Q: What does hybrid DFT (HSE06) give for Al₄SnFe₇ (P-3m1, no. 164) (remark: doubtful)?
A: The volume is 13.7 Å³ per atom.

Q: What does SCAN give for PtSSe (P6₃mc, no. 186) (constrained to the HfSSe lattice)?
A: The effective mass of electrons is 0.34 m_e.

Task: estimate the hybrid DFT (HSE06) result for ordered In₀.₆Al₀.₂Ga₀.₂P₀.₂As₀.₈ (C2, no. 5) (-4.5% biaxial strain parallel to (100), zero out-of-plane strain).
Answer: avg. NN distance rNN 2.437 Å, shortest bond length from In to its first coordination sphere 2.482 Å and longest center-to-vertex distance in the In coordination polyhedron 2.540 Å

Task: estimate the MACE-MPA-0 (machine-learned potential) result for PtCo₄Ir₂GeSi₄ (I4mm, no. 107).
Answer: lowest zone-centre optic mode frequency (negative when imaginary) 47.31 cm^-1